Computed values

r²SCAN+rVV10 predicts that Co_6/SiO2(101) (α-cristobalite, 4.9 Si-H nm⁻²) (most stable structure located, not reacted with the substrate) (remark: this method missed its lab check; rests on an intact structure that is metastable against reacting with the surface) has an energy released per atom when isolated adatoms aggregate into the cluster (positive if exothermic) of 2.22 eV, a per-atom atomisation energy of the adsorbed cluster into gas-phase atoms, leaving the clean slab of 2.65 eV, a splitting energy into 4-atom + 2-atom adsorbed clusters of 3.21 eV and a splitting energy into 3-atom + 3-atom adsorbed clusters of 3.66 eV.
ωB97M-V//ωB97X-D3(BJ) gives the gas-phase ligand exchange MoO2I2 + SiCl4 → MoO2ClI + SiCl3I a κ_Eckart (highest TS, 100 °C) of 1, a κ_Eckart (highest TS, 200 °C) of 1, a κ_Eckart (highest TS, 300 °C) of 1 and a κ_Eckart (highest TS, 400 °C) of 1.
harmonic transition-state theory on optB88-vdW//rev-vdW-DF2 gives CH3CH2OH* → CH2CH2OH* + H* on Ru(0001) already carrying 9.8 × 10¹⁴ O adatoms/cm² (1.02 nm² surface supercell) (remark: the same calculation in rev-vdW-DF2 missed its lab check on clean surfaces' barriers) a log10 of the rate constant of the forward reaction in s⁻¹ at 200 °C of 1.7, a log10 of the rate constant of the forward reaction in s⁻¹ at 300 °C of 3.4, a log10 of the rate constant of the forward reaction in s⁻¹ at 400 °C of 4.7 and a log₁₀(k_−1/s⁻¹), reverse step, per site with θ = 1 for each reacting adsorbate, T = 300 °C of 10.5.
rev-vdW-DF2 predicts that the activated complex for hydrogen diffusion into the (110) face of tungsten (adsorbed H at 10.5 nm⁻² (6/cell), least-bound atom only, rest left on the surface, connecting its best site in the top 2.15 Å with its best site 2.15–4.3 Å into the slab) has a Δr_max of the host atoms (due to all H in the cell) of 0.11 Å.